Simulation summary

crystal; symmetry; functional; formation energy from the elements [eV per atom]
Cu16Cd8Sn7MoTe24Se7Br; Cm; r²SCAN+rVV10; -0.25